DFT results

Nd3Au3Bi4 (I-43d) | r²SCAN (remark: 4f moments left out) | net magnetic moment μ 0.00 Bohr magnetons per atom
cubic Fe6Ga2B (Fm-3m) | r²SCAN | net magnetic moment μ 1.62 Bohr magnetons per atom
orthorhombic Cu2MoO4 (Fddd) | r2SCAN+U+rVV10 | net magnetic moment μ 0.00 Bohr magnetons per atom
trigonal SiAs4Te7 (P-3m1) | rev-vdW-DF2 | net magnetic moment μ 0.00 Bohr magnetons per atom
Tm2IrGa3 (Cm) | r²SCAN (remark: 4f moments left out) | net magnetic moment μ 0.00 Bohr magnetons per atom
kesterite CZGS (I-4) | r2SCAN+rVV10 | net magnetic moment μ 0.00 Bohr magnetons per atom
rosiaite-type strontium metaantimonate | r2SCANh | net magnetic moment μ 0.00 Bohr magnetons per atom
Ag2GeTeS2 (Cc) | r²SCAN | net magnetic moment μ 0.00 Bohr magnetons per atom
Ti3Co2Ga3 (P63/mcm) | GGA-PBEsol | net magnetic moment μ 0.00 Bohr magnetons per atom
tetragonal CoSn2 (cobalt distannide) (I4/mcm) | r²SCAN | net magnetic moment μ 0.00 Bohr magnetons per atom
triclinic Ca5Co3Si4O16 (P-1) | r2SCAN+U (remark: the magnetic order is undecided) | net magnetic moment μ 0.32 Bohr magnetons per atom
Al2SiO5 (Pnnm) | HSE | net magnetic moment μ 0.00 Bohr magnetons per atom
triclinic Ga4Al2O9 (P-1) | r²SCAN | net magnetic moment μ 0.00 Bohr magnetons per atom
FeCoSi (Pnma) | r²SCAN | net magnetic moment μ 1.01 Bohr magnetons per atom
orthorhombic Ca2MoO4 (Pbca) | r²SCAN | net magnetic moment μ 0.00 Bohr magnetons per atom
monoclinic CrP4 (chromium tetraphosphide) (C2/c) | r²SCAN | net magnetic moment μ 0.00 Bohr magnetons per atom